According to r2SCAN, the (101) surface plane of orthorhombic NiSrGe (Pnma) (non-spin-polarized) has an electron work function of 2.2 eV.
At the r2SCAN level, the (10-10) surface plane of MgZn2-type Ag2K shows an electron work function of 2.3 eV.
At the r2SCAN+rVV10 level, the (001) surface of ScZrPo2Te2 (P2/m) shows an electron work function of 5.5 eV.
At the PBE level, the (111) surface plane of cubic Ac3La (Pm-3m) shows an electron work function of 3.0 eV.
According to PBE, the (110) surface plane of antiperovskite InLa3N has an electron work function of 2.2 eV.
According to r2SCAN, the (001) surface plane of tetragonal InPtBa (P4/nmm) has an electron work function of 1.8 eV.
According to r2SCAN, the (111) surface of ZrNb (Pm-3m) has an electron work function of 3.6 eV.
At the r2SCAN level, the (110) surface plane of tetragonal Mg2LaSi2 (P4/mmm) shows an electron work function of 3.7 eV.
According to PBE, the (101) surface of VMo (P4/nmm) has an electron work function of 4.1 eV.
At the r2SCAN+rVV10 level, the (111) surface plane of cubic Pd2ScY (Fm-3m) shows an electron work function of 3.3 eV.
At the PBE level, the (110) surface of LaRe2 (Fd-3m) shows an electron work function of 3.3 eV.
At the r2SCAN level, the (111) surface plane of L12 GaPt3 (Pm-3m) shows an electron work function of 5.1 eV.